Calculated properties

With r2SCAN meta-GGA, we obtain for wurtzite-derived MnGeN2 a number of 3d electrons per manganese atom in filled states of 5.3, a centre of gravity of the occupied Mn 3d states with respect to the top of the valence band of -2.17 eV, a number of 4s electrons per germanium atom in filled states of 0.7, a centre of gravity of the occupied Ge 4s states with respect to the top of the valence band of -9.53 eV, a number of 4p electrons per germanium atom in filled states of 1.2 and a centre of gravity of the occupied Ge 4p states with respect to the top of the valence band of -5.40 eV.

With r2SCAN meta-GGA, we obtain for RhIr2Cu (P4mm) an average Bader charge of Rh of -0.07 e, an average Bader charge of Ir of -0.07 e and an average Bader charge of Cu of 0.22 e.

Calculations on Sc4Pd15Bi (P4/mmm) with r2SCAN meta-GGA yield a mean Sc Bader volume of 9.9 Å3, a mean Pd Bader volume of 17.4 Å3 and a mean Bi Bader volume of 18.3 Å3.

With r²SCAN+U, we obtain for MnIn2F6 (P-1) a maximum spin moment within an atomic sphere of 4.16 Bohr magnetons.

Calculations on Ba3Sr3Sb2As4 (P-62m) with r²SCAN+rVV10 shifted to the HSE06 gap yield a refractive index at 589 nm (E ⊥ c) of 2.91 and a refractive index for 589 nm light polarised parallel to the c-axis of 6.15.

With r²SCAN+rVV10 shifted to the HSE06 gap, we obtain for Rb6ZnCl8 (R-3) a static refractive index n(0) of 1.62, a high-frequency dielectric constant ε_∞ of 2.63, a refractive index at 589 nm of 1.64, a long-wavelength Δn of 0.003, a birefringence value (Δn) at λ = 589 nm of 0.004 and an Abbe number of 47.

As measured, MgTiO3 (geikielite (hexagonal), R-3) has a refractive index of 2.19 (mean index). Calculations on orthorhombic perovskite MgTiO3 (Pnma) with r²SCAN shifted to the HSE06 gap yield a static refractive index n(0) of 2.22, a high-frequency dielectric constant ε_∞ of 4.94, a refractive index at 589 nm of 2.31, a long-wavelength Δn of 0.033, a birefringence value (Δn) at λ = 589 nm of 0.042 and an Abbe number of 19.

Calculations on GdNiBr (P-3m1) with r²SCAN+rVV10 yield a calculated band gap E_g of 0.00 eV.